First-principles data

I₈Mn₂Rb₃ [#166] by r2SCAN+U+rVV10 => calculated VBM–CBM gap 0.00 eV
Cl₆CuHK₂ [#14] by HSE => calculated VBM–CBM gap 1.96 eV
Cu₂LaSi₂Y [#164] by HSE => calculated VBM–CBM gap 0.00 eV
Ba4PaIr3O12 [R-3m] by HSE => calculated VBM–CBM gap 1.69 eV
MgNa₂Po₂ [#72] by HSE => calculated VBM–CBM gap 1.79 eV
C₉H₁₁BrN₂O₄ [#4] by HSE => calculated VBM–CBM gap 4.06 eV
S₃Sc₂Zr [#194] by HSE => calculated VBM–CBM gap 0.00 eV
Cl₆TcTl₂ [#225] by r2SCAN+rVV10 => calculated VBM–CBM gap 1.76 eV
Al₂Fe₃Nb [#12] by HSE => calculated VBM–CBM gap 0.00 eV
Br₆In₄Sn [#128] by r2SCAN+rVV10 => calculated VBM–CBM gap 1.60 eV
B₂MgO₄ [#60] by HSE => calculated VBM–CBM gap 7.04 eV
Br₂Hg [#164] by HSE => calculated VBM–CBM gap 2.63 eV [measured: Br2Hg (Cmc21): band gap 3.5 eV (end member of Hg(BrxI1-x)2)]
Rb2AgBr3Cl [Amm2] by HSE => calculated VBM–CBM gap 1.29 eV
F₅FeIn [#71] by HSE => calculated VBM–CBM gap 3.12 eV
CsGaBP2O8(OH) [P21/c] by HSE => calculated VBM–CBM gap 6.89 eV
Br₄Cs₂CuI₂ [#139] by r2SCAN+rVV10 => calculated VBM–CBM gap 0.53 eV
Cr2Mn3Ga [P4/mmm] by HSE => calculated VBM–CBM gap 0.00 eV
LaMn₂O₁₂Sr₃Ti₂ [#166] by HSE => calculated VBM–CBM gap 1.93 eV
Na₅NdO₁₆W₄ [#88] by HSE (remark: 4f levels left out) => calculated VBM–CBM gap 6.31 eV
Cs₂MnO₄Sn [#82] by HSE => calculated VBM–CBM gap 2.62 eV
Rb₈Tl₁₁ [#167] by r²SCAN => calculated VBM–CBM gap 0.00 eV
C₈H₁₅N₃S [#2] by r2SCAN+rVV10 => calculated VBM–CBM gap 3.29 eV
NiPt₂ [#139] by HSE => calculated VBM–CBM gap 0.00 eV
Br₈Fe₂RbSn [#1] by HSE => calculated VBM–CBM gap 2.07 eV
ordered La₃SbSe₁.₅S₀.₅ [#12] by HSE => calculated VBM–CBM gap 0.00 eV
C₁₃H₁₄CuN₂O₆ [#2] by HSE => calculated VBM–CBM gap 2.39 eV
INiO₆Sr [#5] by HSE => calculated VBM–CBM gap 2.37 eV
Zr(PO4)F [C2/c] by HSE => calculated VBM–CBM gap 6.14 eV
SnS [I4/m] by HSE => calculated VBM–CBM gap 1.32 eV [measured: SnS (phase not stated): band gap 1.11 eV (single crystal, 77 K, indirect, infrared transmission)]
BaAg2SiO4 [I-42m] by HSE => calculated VBM–CBM gap 2.07 eV
Ge₂Mn₆ScSn₄ [#38] by r²SCAN => calculated VBM–CBM gap 0.00 eV
CaIn₆Te₁₀ [#5] by HSE => calculated VBM–CBM gap 1.70 eV